Computed values

LDA gives rhombohedral Si5GeN8 (space group R-3m) (remark: doubtful: it includes the strain energy of another functional's geometry) an energy of mixing ΔE_mix (reference states: Ge3N4 and Si3N4, both in space group Fd-3m) of 36.48 meV per atom.
PBEsol predicts that orthorhombic Si2GeN4 (space group Imma) (remark: doubtful) has an energy of mixing ΔE_mix (reference states: Ge3N4 and Si3N4, both in space group Fd-3m) of 56.88 meV per atom.